According to r²SCAN+rVV10, a surface Mo atom (bonded to O and 10 Mo, and to O and C of the adsorbate; 1.1 Å below the adsorbate-free surface's top heavy atom) beside intact adsorbed MeCHO on 0.5 ML O(3-fold hollow)/Mo(110)-(2×1) (coverage 0.89 per nm²) has a length of the Mo–O bond of 2.09 Å, a shortest Mo–Mo bond length of 2.59 Å, a longest Mo-Mo bond distance of 3.20 Å, a Mo–O bond length to the adsorbate of 2.06 Å and a Mo–C bond length to the adsorbate of 2.36 Å.